r²SCAN + Landauer transport predicts that O solute at the Σ9 (221)[11̄0] STGB in bcc W (interstitial solute, N/A = 1.11 nm⁻²) (remark: this method missed its lab check on pure metals' clean boundaries; may not be converged) has a specific resistance added to the clean boundary's of 0.010 fΩ m², a specific resistance of 1.85 fΩ m², a mean electron reflection probability of 60.7 % and a Landauer conductance per area of 0.3276 ×10¹⁵ S/m².
PBEsol + SOC + Landauer transport predicts that hydrogen at a Σ3 (112)[11̄0] symmetrical tilt grain boundary in face-centered cubic iridium (interstitial solute, N/A = 1.38 nm⁻²) (remark: the same calculation in r2SCAN missed its lab check on pure metals' clean boundaries; may not be converged) has a specific resistance added to the clean boundary's of -0.010 fΩ m², a specific resistance of 0.591 fΩ m², a mean electron reflection probability of 52.9 % and a Landauer conductance per area of 0.8949 ×10¹⁵ S/m².